Task: estimate the r2SCAN result for Cs2GaF5 [P4/mmm].
Answer: mean Bader charge (Cs) 0.93 e, mean Bader charge (Ga) 2.18 e and mean Bader charge (F) -0.81 e

Task: estimate the r2SCAN+U+rVV10 result for trigonal Cs₆V₃Br₁₄ [P3].
Answer: energy above hull 104 meV/atom and density 3.79 g/cm³

Task: estimate the r2SCAN result for orthorhombic BaPtIn₄ [Pmma].
Answer: colour CIELAB (L*) 83, colour CIELAB (a*) -1, colour CIELAB (b*) 0.00 and colour CIELAB (C*) 1

Q: What does r2SCAN+rVV10 give for monoclinic CsAuI₄ [C2/c]?
A: The electrons per atom (filled shells, Cs 5p) is 6.0, the band centre from the valence band top (filled shells, Cs 5p) is -7.24 eV, the electrons per atom (filled shells, Au 5d) is 9.5, the band centre from the valence band top (filled shells, Au 5d) is -4.08 eV, the electrons per atom (filled shells, I 5p) is 5.3 and the band centre from the valence band top (filled shells, I 5p) is -1.41 eV.

Q: What does r2SCAN+rVV10 shifted to the HSE06 gap give for monoclinic C₆H₂F₄ [C2/c]?
A: The refractive index at long wavelengths is 1.68, the electronic permittivity is 2.83, the refractive index at 589 nm is 1.72, the birefringence at long wavelengths is 0.388, the birefringence at 589 nm is 0.428 and the Abbe number is 26.

Q: What does r2SCAN+rVV10 give for Sr4Bi2S [Cmce]?
A: The energy of formation is -1.45 eV/atom.

Q: What does r2SCAN+U give for triclinic Bi₂CdCoO₆ [P1]?
A: The mean electron mass is 0.89 m_e.

Task: estimate the r2SCAN result for tetragonal TiV₅Pt₂ [P-4m2].
Answer: states at Fermi level with spin-orbit coupling 0.88 per eV per atom and cohesive energy with spin-orbit coupling 5.30 eV/atom

Q: What does r2SCAN+U give for triclinic Zn₂Mn(PO₄)₂ [P-1]?
A: The net moment is 0.38 μB/atom.

Q: What does r2SCAN+rVV10 give for tetragonal CsIr₂Sb₂ [I4/mmm]?
A: The electrons per atom (filled shells, Sb 5p) is 3.5 and the band centre from the Fermi level (filled shells, Sb 5p) is -3.94 eV.

Task: estimate the r2SCAN result for trigonal RaMnPoO₆ [P312].
Answer: sizes of spin moments (with spin-orbit coupling, Mn) 2.46 μB

Task: estimate the r2SCAN result for tetragonal RhIrAl₂ [P4/mmm].
Answer: mean Bader charge (Rh) -1.84 e, mean Bader charge (Ir) -2.59 e and mean Bader charge (Al) 2.21 e